Simulation summary

1. HfO2(-111) (monoclinic, clean surface), surface O atom (bonded to 2 Hf, and to S of the adsorbate; 0.2 Å above the adsorbate-free surface's top heavy atom) beside reacted SOCl2 (split into ClOS (on Hf and O) and Cl (on Hf)), coverage 0.76 per nm²: HSE06 ΔSCF on r2SCAN+rVV10 geometries (remark: its lab check passed, but had no case like this; other products may be lower) O 1s core ionization energy (relative to the vacuum level of the surface with no adsorbate, calibrated using one experimental peak) 538.07 eV, XPS chemical shift of O 1s from the substrate component 2.58 eV
2. O(2×1)/W(110) with threefold-hollow adsorption at θ_O = 0.5, surface O atom (bonded to 2 W, and to Mo of the adsorbate; 0.4 Å above the adsorbate-free surface's top heavy atom) beside reacted MoF6 (split into F5Mo (on O and W) and F (on W)), coverage 0.88 per nm²: PBEsol ΔSCF on r2SCAN+rVV10 geometries (remark: its lab check passed, but had no case like this; other products may be lower) O 1s binding energy (referenced to the Fermi level, calibrated to one measured line) 531.22 eV
3. amorphous Al2O3 with a surface OH density of 7.2 nm⁻², surface O atom (bonded to 2 Al; 4.9 Å below the adsorbate-free surface's top heavy atom) beside reacted ZrCp(NMe2)3 (turned into C11H24N3Zr (with H from the slab, on O)), coverage 0.45 per nm²: HSE06 ΔSCF on r2SCAN+rVV10 geometries (remark: its lab check passed, but had no case like this; one small patch, and a learned potential made the glass; the surface is metastable, as it has a lower form; other products may be lower) O 1s core ionization energy (relative to the vacuum level of the surface with no adsorbate, calibrated using one experimental peak) 534.53 eV, XPS chemical shift of O 1s from the substrate component -1.46 eV
4. bare (010)-oriented β-Ga2O3 surface, surface O atom (bonded to 4 Ga; 1.6 Å below the adsorbate-free surface's top heavy atom) beside intact adsorbed MoF6, coverage 0.73 per nm²: r2SCAN ΔSCF on r2SCAN+rVV10 geometries (remark: its lab check passed, but had no case like this; the surface is metastable, as it has a lower form; partly dissociated, with a bond stretched by over 18%; at best metastable, as a reacted form is lower; a bond of the surface opens) O 1s core ionization energy (relative to the vacuum level of the surface with no adsorbate, calibrated using one experimental peak) 536.76 eV, XPS chemical shift of O 1s from the substrate component 0.42 eV, O 1s core-level shift excluding final-state screening, relative to the same line of the substrate 0.66 eV, relaxation contribution to the O 1s chemical shift with respect to the substrate peak -0.24 eV
5. α-cristobalite SiO2(101) with 4.9 single silanols per nm², O atom (in ClHO2V; bonded to V) of the adsorbed product of the step O-VOCl2* + H2O → O-VOCl(OH)* + HCl (earlier: VOCl3 binds at O-H and loses Cl as HCl), coverage 0.61 per nm²: PBEsol ΔSCF on r2SCAN+rVV10 geometries (remark: its lab check passed, but had no case like this; the product may have lower forms) O 1s core ionization energy (relative to the vacuum level of the surface with no adsorbate, calibrated using one experimental peak) 537.20 eV, XPS chemical shift of O 1s from the substrate component -0.74 eV
6. C-type (bixbyite) Y2O3(111) without adsorbates, O atom (in C2H5O; bonded to C, and to 2 Y of the surface) of reacted EtOH (split into C2H5O (on Y) and H (on O)), coverage 0.52 per nm²: PBEsol ΔSCF on r2SCAN+rVV10 geometries (remark: its lab check passed, but had no case like this; other products may be lower) O 1s core ionization energy (relative to the vacuum level of the surface with no adsorbate, calibrated using one experimental peak) 535.59 eV, XPS chemical shift of O 1s from the substrate component 1.55 eV
7. hydroxylated monoclinic ZrO2(-111), with 4.5 bridging OH per nm², surface O atom (bonded to H and Zr, and to Hf of the adsorbate; 0.4 Å above the adsorbate-free surface's top heavy atom) beside intact adsorbed HfCp(NMe2)3, coverage 0.75 per nm²: HSE06 ΔSCF on r2SCAN+rVV10 geometries (remark: its lab check passed, but had no case like this; partly dissociated, with a bond stretched by over 18%; at best metastable, as a reacted form is lower; a bond of the surface opens) O 1s core ionization energy (relative to the vacuum level of the surface with no adsorbate, calibrated using one experimental peak) 535.98 eV, XPS chemical shift of O 1s from the substrate component 1.35 eV
8. amorphous InGaZnO4 with a surface OH density of 6.9 nm⁻², surface O atom (bonded to Ga and In, and to Sn of the adsorbate; 0.4 Å below the adsorbate-free surface's top heavy atom) beside the adsorbed product of the step O-Sn(iPr)(NMe2)2* + H2O → O-Sn(iPr)(NMe2)(OH)* + HNMe2 (earlier: Sn(iPr)(NMe2)3 binds at O-H and loses NMe2 as HNMe2), coverage 0.86 per nm²: PBEsol ΔSCF on r2SCAN+rVV10 geometries (remark: its lab check passed, but had no case like this; one small patch, and a learned potential made the glass; the surface is metastable, as it has a lower form; the product may have lower forms) O 1s core ionization energy (relative to the vacuum level of the surface with no adsorbate, calibrated using one experimental peak) 534.95 eV, XPS chemical shift of O 1s from the substrate component 0.31 eV